[LDA] rhombohedral antimony, Pb_Sb, 1 out of 32 (remark: doubtful: it includes the strain energy of another functional's geometry): ΔE_sub = 0.04 eV
[PBE] NbS4Sn in P3m1, Fe_Nb, 1 out of 4 (remark: doubtful: it includes the strain energy of another functional's geometry): ΔE_sub = 2.34 eV
[PBE+D3(BJ)] In3GaS4 in P3m1, Cd substituting for In (site 1 of 3), 1 in 12 (remark: doubtful): ΔE_sub = 0.95 eV
[LDA] Ga2In2SSe3 in P3m1, Hg_Ga (next to 1 Ga and 3 Se), 1 out of 8 (remark: doubtful: it includes the strain energy of another functional's geometry): ΔE_sub = 1.21 eV
[PBE] Al7As4P3 in C2, Ge_Al (site 2 of 4), 1 out of 14: ΔE_sub = 1.91 eV
[WC] C2TaV in I41/amd, W_Ta, 1 out of 8 (remark: doubtful: it includes the strain energy of another functional's geometry): ΔE_sub = 1.37 eV
[r²SCAN] CrN3Ti2 in P-3m1, Nb_Cr, 1 out of 4 (remark: doubtful: it includes the strain energy of another functional's geometry): ΔE_sub = -0.87 eV
[PBEsol] CSi7 in R3, Al_Si (site 2 of 3), 1 out of 28: ΔE_sub = 0.66 eV